First-principles data

[r2SCAN meta-GGA] zinc-blende GaP (F-43m), Si on Ga's site next to interstitial H, charge 0, atom: P with 1 Si at 2.28 Å and 3 Ga at 2.37 to 2.38 Å, 2.3 Å from the defect: ground-state Bader charge of P = -1.00 e, Bader charge difference Δq of P (defective minus pristine crystal) = -0.20 e
[PBEsol on HSE06 geometries] ZnO, S–Cu defect pair (S_{O}–Cu_{Zn}), charge +2, spin 1/2, about C1 symmetry, nucleus: S with 1 O at 1.65 Å, 1 Cu at 2.18 Å and 2 Zn at 2.38 to 2.41 Å, part of the defect, 2.18 Å from the atom with the most spin: ³³S nuclear quadrupole coupling constant = -41.8 MHz, integrated spin magnetization in the atom's Voronoi volume = 0.219 electrons
[HSE06 on r2SCAN geometries] amorphous GaZnO_x (Ga/Zn = 1/1), Zn atom (bonded to 4 O; 2.22 Å from the defect) at interstitial H (charge +1; as a hydroxyl; nearest metals Zn at 2.2 Å, Ga at 2.3 Å, Zn at 2.4 Å, Zn at 2.6 Å and Ga at 2.6 Å) (remark: such values missed their lab check; a learned potential made the glass; the sign means little, as η is near 1): ⁶⁷Zn NMR quadrupolar coupling parameter C_Q = 18.3 MHz
[PBEsol on r2SCAN geometries] Al2Pt (Fm-3m, no. 225), Ni-on-Pt substitution (Ni_{Pt}) (remark: not checked against measurements): solution energy of Ni relative to bulk Ni and bulk Pt = 1.37 eV
[transition-state theory on rev-vdW-DF2//r2SCAN+rVV10] otherwise hydrogen-terminated Si(110) surface, reaction SiCl4(g) → SiCl3* + Cl* (dissociative adsorption) at two top atoms that face each other across a trough (bare Si and bare Si), cell cross-section 1.25 nm² parallel to the surface (remark: r2SCAN+rVV10 missed its lab check on barriers): log10 k_ads→TS (k in s⁻¹) at 800 °C = 10.7
[HSE06 hybrid DFT] alpha-Al2O3, H–Ga defect pair (H_{i}–Ga_{Al}), most favourable atomic arrangement for each defect charge (remark: not checked against measurements): lowest eigenvalue of the elastic dipole tensor in charge state -1, with the Fermi level at the VBM (positive for lattice expansion) = -2.3 eV, intermediate principal value of the elastic dipole tensor (positive = expansive) for charge state -1, Fermi level at the VBM = 21.0 eV, P_1 in the -1 charge state for E_F = E_v (elastic dipole principal values ordered P_1 ≥ P_2 ≥ P_3, positive for dilatation of the crystal) = 21.0 eV
[harmonic transition-state theory on rev-vdW-DF2] the reaction H2O2* → OOH* + H* on Ir(111) precovered with 1.9 (Cp) per nm², 1.61 nm² cell (remark: this method missed its lab check on clean surfaces' barriers; the layer has a lower arrangement that the search missed): log10(k_f/s⁻¹) at 200 °C = 9.8, log10(k_f/s⁻¹) at 300 °C = 10.3, log10(k_f/s⁻¹) at 400 °C = 10.6
[r2SCAN+rVV10] Cl-terminated Si(001)-(2×1), reaction BH3(g) + Cl* → BH2* + HCl(g) (exchange with a surface group; the two bonds swap partners) at a surface Ge atom next to Ge, cell cross-section 2.36 nm² parallel to the surface: B-Ge bond length of the newly formed bond in the product = 2.04 angstrom
[rev-vdW-DF2] CH3O adsorbate on Al/Cu-terminated θ-phase CuAl2(101): d_min(O–Al), adsorbate O to surface Al = 1.86 angstrom, d(C–H) in the adsorbate = 1.10 angstrom, d(C–O) in the adsorbate = 1.45 angstrom
[LAK on r2SCAN geometries] amorphous GaZnO_x (Ga/Zn = 5/1), Ga atom (neighbours O at 1.81, 1.82, 1.83 and 1.89 Å; nearest metal Ga at 3.14 Å; 2.42 Å from the defect) at interstitial H (charge +1; as a hydroxyl; nearest metals Ga at 2.4 Å, Ga at 2.4 Å, Ga at 2.8 Å, Ga at 3.0 Å and Ga at 3.1 Å) (remark: such values missed their lab check; a learned potential made the glass): nuclear quadrupole coupling constant C_Q of ⁷¹Ga = 14.9 MHz, η (EFG) = 0.69
[HSE06 on r2SCAN geometries] amorphous In2O3, In atom (bonded to 5 O at 2.05 to 2.28 Å) (the higher in coupling of 2 such), defect-free, quenched sample 5 (remark: such values missed their lab check, which had only other elements; a learned potential made the glass): C_Q(¹¹⁵In) = 157 MHz
[r2SCAN ΔSCF on HSE06 geometries] Al2O3 on Al0.25Ga0.75N(0001), Al atom (bonded to 3 O at 1.79 to 2.00 Å and 1 N at 1.89 Å; 2.2 Å from the defect's centre; 1.1 Å into the amorphous Al2O3 from the interface at the N face (000-1) of Al0.25Ga0.75N) at an O vacancy (charge +2; 1.7 Å into the amorphous Al2O3 from the interface at the N face (000-1) of Al0.25Ga0.75N) in a stack (remark: atoms' shifts narrowly missed their lab check; one small model of the interface; the glass has partly ordered; includes a wider rearrangement of the stack; the frozen core made Al's shifts 12% off in test molecules; includes this model's interface dipole): Al 2p core-level shift relative to the mean binding energy inside defect-free Al0.25Ga0.75N = 2.86 eV